DFT results

BaCaSb [P4/nmm], (101) surface, 12.9 Å film; HSE12s; calculated electronic band gap 0.00 eV
Ru-Ni-Al compound Ru$_{4}$NiAl$_{5}$ [C2/m, #12]; PBEsol; calculated electronic band gap 0.00 eV
Co4Ga3Al [P4/mmm], (110) surface, 10.0 Å film; HSE06; calculated electronic band gap 0.00 eV
yttrium aluminum oxide YAl$_{3}$O$_{6}$, thin (100)-oriented layer, thickness ≈ 10 Å, indices referred to the ordered cell, Sc substituted for the outermost Al; HSE06; calculated electronic band gap 2.08 eV
magnesium zinc sulfide MgZn$_{2}$S$_{3}$ [Imm2, #44], (0 1 0) surface, t$_{film}$ = 17.4 Å; HSE06; calculated electronic band gap 3.75 eV
Mn-Ag-Au-Cu compound MnAg$_{2}$Au$_{6}$Cu$_{2}$ [C2/m, #12]; LDA; calculated electronic band gap 0.00 eV
Ta-Co compound Ta$_{4}$Co$_{5}$ [I4/mmm, #139]; PBEsol+SOC; calculated electronic band gap 0.00 eV
PdPt3Cu2Al2 [Fmm2]; HSE06; calculated electronic band gap 0.00 eV